DFT results

r2SCAN run on Ta2Nb3S2 (I4/mmm, #139) finished: root-mean-square Fermi velocity = 4.45 10⁵ m/s, ratio of the highest to the lowest plasma frequency = 1.72
r2SCAN run on TiFeSn (F-43m, #216) finished: root-mean-square Fermi velocity = 4.11 10⁵ m/s, excess of the majority spin's squared plasma frequency over the minority's = 0.2 eV²